ωB97M-V/SMD//B3LYP-D4 with no outer waters gives aqueous [As(C3H3O4)(OH)2] (trigonal pyramidal, singlet, ligand bound by 1 carboxyl O, protonated at carboxyl O; ligand, in any protonation state: malonate) a Wiberg bond order from As to the ligand's carboxyl O of 0.56, a lowest Wiberg bond order from As to hydroxide of 0.84 and a highest Wiberg bond order from As to hydroxide of 0.87.